Calculated properties

HSE06 run on MgIn8 intermetallic in No. 139, (001) facet, d_slab = 9.8 Å finished: WF = 3.9 eV
LDA run on Mg5Ga4Al4 in I4/m, (110) surface, 7.7 Å film (remark: doubtful: it includes the strain energy of another functional's geometry) finished: γ_surf = 1.0 J m-2